MgGa2Se2Te2 (P1), neutral Ga vacancy (site 1 of 2), 35-atom cell, from the pure elements; PET-OMat-S+D3(BJ) (machine-learned potential); formation energy: 2.7 eV
Al6GaAs7 (R3, rhombohedral), V_As× (site 2 of 3), calculated in a cell of 56 atoms; TASK; net spin magnetic moment per cell: 1 Bohr magnetons; maximum local spin moment: 0.229 Bohr magnetons
GaPt2Mg4Ge, film, in (11-20) orientation,, ~11 Å thick, indexed on the ordered crystal's axes, outermost Mg replaced by Hg; PBEsol; work function φ: 4.6 eV
orthorhombic MgGeN2 (Pna21), As substituting for Mg, 25% As; r²SCAN; length of lattice vector a: 5.597 Å; lattice parameter b: 6.622 Å; unit-cell parameter c: 5.301 Å; volume change per atom: 4.526 %
Sn2Zn2Cu4SeS7 (P1, triclinic), close dopant pair; r²SCAN (remark: doubtful); computed width of the largest electronic gap close to EF: 0.632 eV
Heusler ScPd2In (Fm-3m); PBEsol; mean density of states in a window of roughly ±0.4 eV centred on EF: 0.522 states/eV per atom
TaCaNO2 (I4/mcm, tetragonal), W_Ta, 1 in every 8 substituted; DD-r2SCANH; computed energy separation between the highest filled and lowest empty states: 0.000 eV
Y8C4Bi (C2/m), (110) surface, 10.4 Å film; optB88-vdW (remark: doubtful: it includes the strain energy of another functional's geometry); surface energy σ: 1.4 J m-2